ferric arsenate (space group C2) by LDA => theoretical largest spacing between adjacent energy levels near the Fermi level 1.486 eV, theoretical HOMO-LUMO gap 1.486 eV
Li$_2$PbGeCl$_6$ (space group R3) by DD-r2SCANH => theoretical largest spacing between adjacent energy levels near the Fermi level 6.116 eV, theoretical HOMO-LUMO gap 6.116 eV
CdZn3S3Se (space group P3m1) by HSE12 => theoretical largest spacing between adjacent energy levels near the Fermi level 2.840 eV, theoretical HOMO-LUMO gap 2.840 eV
Tl$_2$ZrS$_3$ (space group P2$_1$/m), titanium incorporated on the zirconium sublattice (Ti$_{\mathrm{Zr}}$), 1 out of 4 by HSE06 => theoretical largest spacing between adjacent energy levels near the Fermi level 1.263 eV, theoretical HOMO-LUMO gap 1.263 eV